Crystal, Symmetry, Case, Theory, Result
Al2AsP, P-4m2, +1.5% uniaxial strain along [001], PET-OMAD-S (machine-learned potential), strain energy 1.116 meV atom⁻¹; tension-positive uniaxial stress 1.104 GPa
WMoSe4, -, "2D slab, +2.25% in-plane uniaxial strain perpendicular to the shortest lattice vector", SCAN, CBM depth below vacuum 3.99 eV